Simulation summary

crystal; symmetry; method; result; expt.
RhY2GeH3; Amm2; r2SCAN; "density 6.21 g/cm³; energy above competing phases 139 meV/atom; cohesive energy 4.23 eV/atom; states at Fermi level 0.40 per eV per atom"; -
thallium indium disulfide; R-3m; r2SCAN; "density 6.56 g/cm³; energy above competing phases -19 meV/atom; cohesive energy 3.29 eV/atom"; -
LaBrCl2; P2_1/m; r²SCAN+rVV10; "density 4.35 g/cm³; energy above competing phases -2 meV/atom; cohesive energy 4.77 eV/atom"; -
cesium mercury oxide Cs2HgO2; I4/mmm; r2SCAN; "density 5.82 g/cm³; energy above competing phases -241 meV/atom; cohesive energy 2.65 eV/atom"; -
SnBa6N2Te; P-6m2; r²SCAN+rVV10; "density 5.52 g/cm³; energy above competing phases -44 meV/atom; cohesive energy 3.97 eV/atom"; -
strontium platinum arsenide SrPt2As2; I4/mmm; r²SCAN+rVV10; "density 10.30 g/cm³; cohesive energy 4.80 eV/atom; states at Fermi level 0.381 per eV per atom"; -
Li2Mg3Si2; R3m; r2SCAN; "density 1.86 g/cm³; energy above competing phases 6 meV/atom; cohesive energy 2.75 eV/atom"; -
YbMg2 intermetallic; Fd-3m; r2SCAN; "density 4.58 g/cm³; energy above competing phases -45 meV/atom; cohesive energy 1.94 eV/atom; states at Fermi level 0.92 per eV per atom"; -
cubic sodium tantalum oxide; -; r2SCAN; "density 6.82 g/cm³; energy above competing phases 24 meV/atom; cohesive energy 6.39 eV/atom"; NaTaO3 (Pnma): density 7.127 g/cm³ (single crystal)
lithium lanthanum antimonide LiLaSb2; P4/nmm; r²SCAN+rVV10; "density 6.10 g/cm³; cohesive energy 3.92 eV/atom; states at Fermi level 0.201 per eV per atom"; -
Pt4Be3 intermetallic; Im-3m; r2SCAN; "density 15.55 g/cm³; energy above competing phases 40 meV/atom; cohesive energy 5.56 eV/atom; states at Fermi level 0.26 per eV per atom"; -
calcium protactinium phosphide CaPaP2; I4_1/amd; r2SCAN; "density 5.91 g/cm³; cohesive energy 5.24 eV/atom; states at Fermi level 0.587 per eV per atom"; -
titanium tantalum hydride TiTaH3; P4/nmm; r2SCAN; "density 9.16 g/cm³; energy above competing phases 11 meV/atom; cohesive energy 4.33 eV/atom; states at Fermi level 0.20 per eV per atom"; -
palladium telluride Pd3Te2; R32; r²SCAN+rVV10; "density 9.02 g/cm³; energy above competing phases -54 meV/atom; cohesive energy 4.06 eV/atom; states at Fermi level 0.33 per eV per atom"; Pd3Te2 (Rh3Te2 type, Cmcm): density 9.87 g/cm³ (X-ray density, X-ray diffraction)
NbI2Cl3; P21; r²SCAN+rVV10; "density 3.65 g/cm³; energy above competing phases 57 meV/atom; cohesive energy 3.37 eV/atom"; -
Sr2Cu2Ga intermetallic; Immm; r2SCAN; "density 5.11 g/cm³; energy above competing phases 44 meV/atom; cohesive energy 3.04 eV/atom; states at Fermi level 0.57 per eV per atom"; -